DFT results

amorphous SiO2 with 4.1 Si-CH3 per nm² by r²SCAN ΔSCF on r²SCAN+rVV10 geometries (remark: its lab check passed, but had no case like this; one small patch, and a learned potential made the glass) -> core-level Si 2p3/2 binding energy (interior line, about 5 Å deep, from the vacuum level, calibrated to one measured line) 108.09 eV, core-level O 1s binding energy (interior line, about 5 Å deep, from the vacuum level, calibrated to one measured line) 537.34 eV
InN (indium nitride), aluminum incorporated on the indium sublattice, neutral defects, 1 × 10²⁰ cm⁻³, directionally averaged by HSE06 (partly with r²SCAN force constants) + T-matrix and Boltzmann transport (remark: the same calculation in r2SCAN missed its lab check) -> lattice thermal conductivity at 300 K (free paths limited by boundaries to 20 nm) 10.4 W/(m K), lattice thermal conductivity at 300 K (free paths limited by boundaries to 100 nm) 22.8 W/(m K), lattice thermal conductivity at 300 K (free paths limited by boundaries to 1000 nm) 44.6 W/(m K)
NO* on Si-terminated NbSi2(10-12) by RPBE//rev-vdW-DF2 (remark: the same calculation in rev-vdW-DF2 missed its lab check; the surface itself rearranges; some starts fell apart, so it may be short-lived) -> adsorption energy (negative if bound) -1.97 eV, formation energy (against NH3(g), H2O(g) and H2(g)) 2.12 eV
OsO2 + Cl⁻ channel of DEA to gaseous OsO2Cl by r²SCAN-D4//ωB97X-D3(BJ) (remark: not checked against measurements) -> thermochemical threshold energy at 0 K 0.67 eV
a free-standing (100) film of 3 cation layers cut from monoclinic (P21/c) HfO2, bare by HSE06 on r²SCAN+rVV10 geometries (remark: not checked against measurements; it may have no barrier to the lower form; only metastable; the k-mesh can miss a band edge) -> ionisation energy (face with the higher vacuum level) 7.56 eV, ionisation energy (face with the lower vacuum level) 6.36 eV, electron affinity (face with the higher vacuum level) 3.49 eV, electron affinity (face with the lower vacuum level) 2.29 eV, theoretical band gap (counting any surface states) 4.07 eV
ferroelectric Pca2_1 Hf0.5Zr0.5O2(001) film sandwiched between Ti-terminated TiN(111) electrodes under short-circuit conditions, ordered-alloy film of 8 cation layers, rocksalt TiN strained to the film lattice, monodomain with sharp interfaces, P relative to cubic fluorite, 1/2 O added per outermost cation at the top interface, P directed toward the top electrode by HSE06 band edges on the r²SCAN+rVV10 line-up (remark: this method missed its lab check) -> electron barrier (interface that the polarization points away from) 1.31 eV, electron barrier (interface that the polarization points toward) 0.86 eV, hole barrier (interface that the polarization points away from) 4.46 eV, hole barrier (interface that the polarization points toward) 4.91 eV
fragmentation of gaseous GeFCl3⁺ to GeFCl2⁺ and a neutral Cl atom by ωB97M-V//ωB97X-D3(BJ) (remark: not checked against measurements) -> dissociation energy at 0 K 1.06 eV
amorphous-phase HfSiO4, one He atom, most stable site in a single supercell, center 3.04 Å from the nearest unperturbed host atom, shortest guest–host distance d(He–O) = 3.04 Å by rev-vdW-DF2 on r²SCAN+rVV10 geometries (remark: not checked against measurements; a learned potential made the glass) -> solution energy (from the free gas, negative if bound) -0.06 eV
initially bare amorphous InGaZnO4, after adsorbing 6.0 HF per nm², 1.16 nm² cell by r²SCAN+rVV10 (remark: a rebuilt layer, which a real surface needn't reach; one patch of a glass that a learned potential made) -> shift of the vacuum level from the unmodified surface (against the potential deep in the slab) -0.83 eV
free-standing (011) slab of monoclinic (P21/c) ZrO2 with 8 cation layers, 1 added O (peroxo) per side per 38 Å² cell by r²SCAN+rVV10 (remark: not checked against measurements) -> mean bond length in cation layer 1 (counted from the surface, mean of both faces) 2.116 Å, mean bond length in cation layer 2 (counted from the surface, mean of both faces) 2.136 Å, mean bond length in cation layer 3 (counted from the surface, mean of both faces) 2.147 Å, mean bond length in cation layer 4 (counted from the surface, mean of both faces) 2.145 Å
Nb-doped β-Ga2O3 (C2/m, 4.17% of Ga sites substituted, 1.6×10²¹ cm⁻³), charge-neutral periodic doping, site bonded to 6 oxygen atoms, cell fixed to the undoped r2SCAN lattice, dopant site symmetry m, no spin-orbit interaction by TASK on r²SCAN geometries (remark: not checked against measurements; dopant states pin the Fermi level, so the carrier count is an estimate) -> shift of the valence band edge on doping (aligned at the host's cores) -0.044 eV, spectral weight kept by the valence band edge 98 %, share of the valence band edge on Nb 0.1 %, spin splitting of the valence band edge (minority minus majority) 0.001 eV, shift of the conduction band edge on doping (aligned at the host's cores) 0.112 eV, spectral weight kept by the conduction band edge 91 %
N at the asymmetric 52.2° grain boundary (3 -4 0)/(2 -11 10) (Σ75) in bcc Mo, lowest arrangement found, 5.37 solute atoms per nm² by r²SCAN + Landauer transport (remark: this method missed its lab check on pure metals' clean boundaries) -> specific resistance added to the clean boundary's 0.217 fΩ m², specific resistance 1.16 fΩ m², mean electron reflection probability (incident from the (3 -4 0) grain) 58.1 %, mean electron reflection probability (incident from the (2 -11 10) grain) 57.4 %, Landauer conductance per area 0.4973 ×10¹⁵ S/m²
am-Al2O3 with a surface OH concentration of 7.2 per nm², C atom (bonded to O and 3 C) of intact adsorbed tBuOH, surface coverage 0.90 nm⁻² by HSE06 ΔSCF on r²SCAN+rVV10 geometries (remark: one small patch, and a learned potential made the glass; the surface is metastable, as it has a lower form) -> core-level C 1s binding energy (from the vacuum level of the adsorbate-free surface, calibrated to one measured line) 292.96 eV
3C-CSi (#216), aluminum incorporated on the silicon sublattice, charge state -1, free-carrier scattering neglected, defect concentration 1 × 10²⁰ cm⁻³ by PBEsol (partly with r²SCAN force constants) + T-matrix and Boltzmann transport (remark: the same calculation in r2SCAN missed its lab check on dopants that give free carriers; the defect's scattering is probably a little low) -> reduction of the lattice thermal conductivity at 300 K 14 %, added thermal resistivity at 300 K 0.34 m K/kW
BN (F-43m), Al on B's site next to a vacancy of B, in the lowest form on its migration path by DFT-HSE06 (remark: a rival form or path lies close; not checked against measurements) -> lowest principal value of the elastic dipole (positive if it expands the crystal) (charge -3, Fermi level at the valence band top) 21.0 eV, middle principal value of the elastic dipole (positive if it expands the crystal) (charge -3, Fermi level at the valence band top) 32.0 eV, highest principal value of the elastic dipole (positive if it expands the crystal) (charge -3, Fermi level at the valence band top) 36.4 eV
substitution of Si by P at the coincidence interface formed by the Si-terminated (111) surface of CoSi2 and the (0001) surface of Ru, 1 solute per 0.86 nm², 7:13 surface unit cell match, twist angle 5.2°, Ru strain 2% and 2% by DFT-r2SCAN (remark: this method missed its lab check; an idealized interface, with no sites tried inside the Ru; the conductor would break within itself first) -> Rice-Wang change in the work of separation per solute atom (negative if embrittling) (solute on the CoSi2 fracture surface) -0.47 eV, change in the work of separation per area (solute on the CoSi2 fracture surface) -0.09 J/m²
β-Si3N4(0001) with 6.0 Cl and 6.0 NH per nm², etch step (*N)2(*NH)SiCl + HF(g) → (*N)2(*NH)SiF + HCl(g) (HF replacing Cl), 1.50 nm² cell by r²SCAN+rVV10 -> change in the cell's outward dipole (at the transition state, from the surface before the step) -0.09 e Å, change in the cell's outward dipole (after the step, with any gaseous product gone, from the surface before the step) 0.00 e Å
gaseous MoCpMe2⁻, triplet, anion of: (cyclopentadienyl)dimethylmolybdenum by ωB97X-D3(BJ) (remark: a ground state's spin is unsure) -> shortest Mo-C distance (center to ligand) 2.201 Å, longest Mo-C distance (center to ligand) 2.402 Å, C-Mo-C angle 90 degrees, smallest C-Mo-Cp angle 134 degrees, largest C-Mo-Cp angle 136 degrees
amorphous mixed oxide of indium, gallium and zinc in the atomic proportions 3:2:1, O atom (bonded to 1 In and 2 Ga; 3.50 Å from the defect) at interstitial H (charge -1; as H on metal; nearest metals Zn at 1.8 Å, In at 1.9 Å, Ga at 2.9 Å, Zn at 3.1 Å and In at 3.1 Å) by DFT-r2SCAN (remark: not checked against measurements; a learned potential made the glass; usually not the lowest form at this charge; without the cell's charged background, about 0.2 eV higher per unit of positive charge; with the core hole its sign may differ) -> initial-state O 1s binding-energy shift (relative to its element's mean in the defect-free film) -0.17 eV, initial-state O 1s binding-energy shift (relative to the same atom without the defect) -0.23 eV
elementary step Ta(NH3)F* → Ta(NH2)(HF)* on the N termination of ε-TaN(10-11) by rev-vdW-DF2 (remark: this method puts whole depositions too far uphill) -> reaction energy (each species adsorbed separately) 1.50 eV
Kr + Os system (two neutral atoms in free space), lowest unrestricted SCF solution located by scalar-relativistic r²SCAN -> expectation value of S² (0.35 Å apart) 2.05, expectation value of S² (0.4 Å apart) 0.00, expectation value of S² (0.45 Å apart) 0.00, expectation value of S² (0.5 Å apart) 0.00, expectation value of S² (0.6 Å apart) 0.00, expectation value of S² (0.7 Å apart) 0.00
0°-aligned MoS2 bilayer undergoing interlayer slip from AbA-BcB to AbA-CaC stacking, at 1 GPa vertical pressure, sites listed from the bottom up, capitals for anions by optB86b-vdW (remark: not checked against measurements; sensitive to the choice of valence shells) -> sliding barrier 21.52 meV per unit cell, sliding barrier per area 2.487 meV/Å², peak interlayer shear stress 688 MPa
clean RuAl(110), N atom (in C8H24N4Ta; bonded to 2 C and Ta; N-C 1.45 Å, N-Ta 2.04 Å) of reacted Ta(NMe2)5 (split into C8H24N4Ta (on Al and Ru), C2H5N (on Al and Ru) and H (on Ru)), surface coverage 1.00 nm⁻² by r²SCAN ΔSCF on r²SCAN+rVV10 geometries (remark: not checked against measurements; other products may be lower; the hole is probably overscreened in this small cell; a charge-transfer final state, so the main line may lie higher) -> core-level N 1s binding-energy shift (relative to N bonded to 2 C and Ta in gaseous Ta(NMe2)5, the mean over its unlike such atoms, after adding the adsorbate-free surface's work function) 0.18 eV, final-state (screening) part of the N 1s shift (relative to N bonded to 2 C and Ta in gaseous Ta(NMe2)5, the mean over its unlike such atoms, after adding the adsorbate-free surface's work function) -1.60 eV
amorphous mixed oxide of indium, gallium and zinc in the atomic proportions 2:1:3, O atom (bonded to 2 In and 2 Zn; 2.92 Å from the defect) at an O vacancy (charge 0; the missing O was bonded to 2 In and 2 Zn; nearest metals Zn at 1.6 Å, In at 1.7 Å, In at 2.4 Å, Zn at 2.4 Å and Zn at 3.7 Å) by DFT-r2SCAN (remark: such values missed their lab check; a learned potential made the glass) -> quadrupole coupling C_Q of ¹⁷O -3.28 MHz, field-gradient asymmetry η 0.75
interstitial H at the metastable form of the coincidence interface of Si-terminated NiSi2(111) with N-terminated TiN(111), one solute atom per 0.88 nm², matched at 7:12 surface cells, rotated by 10.9°, TiN strained by -2.8% and -2.8% by RPBE (remark: not checked against measurements; an idealized interface, with no sites tried inside the TiN; the clean interface may be only metastable) -> segregation energy from an interstitial site in bulk NiSi2 (negative if bound) (most stable site) -1.59 eV
gaseous Zr(allyl)Cl3⁻, doublet, anion of: (allyl)trichlorozirconium by ωB97X-D3(BJ) -> zero-point energy 1.956 eV
H substituting for O at the 180° domain wall on (100) in ferroelectric orthorhombic (Pca2_1) Hf0.5Zr0.5O2, with the tetragonal pattern reversed and the polar layers in register, cations ordered in planes that alternate along c, charge +1, defect at (0.25, 0.75, 0.25) of the non-polar parent's cell, 3-fold O site, one defect per 51 Å² of wall by r²SCAN+rVV10 -> shortest bond of H (at its best place at the wall) 2.05 Å, Bader charge of H (at its best place at the wall) -0.63 e, shortest bond of H (in its preferred domain) 2.08 Å, Bader charge of H (in its preferred domain) -0.65 e
gaseous SH(OMe)⁺, doublet, cation of: hydrido(methoxo)sulfur by ωB97X-D3(BJ) -> zero-point energy 1.403 eV, lowest harmonic wavenumber 61 cm-1, highest harmonic wavenumber 3221 cm-1
amorphous In-Ga-Zn oxide (In:Ga:Zn = 1:2:1), O atom (neighbours Ga at 1.82 Å (which has 4 O), Ga at 1.89 Å (5 O), In at 2.09 Å (5 O); 2.66 Å from the defect) at an O vacancy (charge 0; the missing O was bonded to 1 In, 2 Ga and 1 Zn; nearest metals Ga at 1.6 Å, In at 1.7 Å, Ga at 2.5 Å, Zn at 2.6 Å and In at 3.8 Å) by r²SCAN with a full core hole (remark: such values missed their lab check; a learned potential made the glass) -> shift of the onset of the O K-edge absorption (relative to the same atom without the defect) -0.11 eV, shift of the centroid of the O K-edge absorption (relative to the same atom without the defect) -0.14 eV
wurtzite-type AlN with indium substituted on 25% of the cation sites, zero stress, single Al36In12N48 SQS, lowest-energy unconstrained switching path found, 48 f.u. reversed by DFT (LDA) (remark: not checked against measurements) -> switching barrier 98.5 meV per formula unit
CaF2-type CoSi2, diffusion of silicon-site arsenic via silicon vacancies, path: the lowest for long-range travel by DFT-PBEsol (remark: a rival form or path lies close; not checked against measurements) -> migration volume (positive if pressure raises the barrier) 2.8 Å³, slope of the migration barrier with tensile biaxial strain in the (001) plane (minimum over orientations) -150 meV/%, slope of the migration barrier with tensile biaxial strain in the (001) plane (maximum over orientations) 36 meV/%, slope of the migration barrier with tensile strain under uniaxial stress along [100] (minimum over orientations) -47 meV/%, slope of the migration barrier with tensile strain under uniaxial stress along [100] (maximum over orientations) 69 meV/%
gas-phase dissociative electron attachment e⁻ + Me2S → CH3SCH2 + H⁻, parent molecule: dimethyl sulfide by ωB97M-V//ωB97X-D3(BJ) (remark: not checked against measurements) -> thermochemical threshold energy at 0 K 3.19 eV